Calculations on Ag7CuCd4Si4S16 (I-4) with HSE06 with spin-orbit coupling yield a share of Rashba's pattern in the conduction edge's spins in HSE06 of 0.00 %, a valley splitting of the valence edge in HSE06 of 0.000 meV and an excess of the least direct gap over the band gap with spin-orbit coupling in HSE06 of 0.00 eV.
With HSE06 with spin-orbit coupling, we obtain for PbMg$_{3}$Ga$_{8}$Sn$_{4}$N$_{16}$ (I$\bar{4}$m2, #119) a share of Rashba's pattern in the conduction edge's spins in HSE06 of 0.00 %, a valley splitting of the valence edge in HSE06 of 0.000 meV and an excess of the least direct gap over the band gap with spin-orbit coupling in HSE06 of 1.05 eV.
With HSE06 with spin-orbit coupling, we obtain for CaBi2O(BO3)2 (Pnma) a share of Rashba's pattern in the conduction edge's spins in HSE06 of 0.00 %, a valley splitting of the valence edge in HSE06 of 0.000 meV and an excess of the least direct gap over the band gap with spin-orbit coupling in HSE06 of 0.00 eV.
With HSE06 with spin-orbit coupling, we obtain for HfSnO$_{4}$ (Cmmm, #65) a share of Rashba's pattern in the conduction edge's spins in HSE06 of 0.00 %, a valley splitting of the valence edge in HSE06 of 0.000 meV and an excess of the least direct gap over the band gap with spin-orbit coupling in HSE06 of 0.00 eV.